Computed values

1. alpha-alumina, pair made of an Y-for-Al substitution and an Y-for-Al substitution, charge 0, atom: Y with 7 O at 2.06 to 3.04 Å, part of the defect: r²SCAN Bader charge of Y (ground state) 2.17 e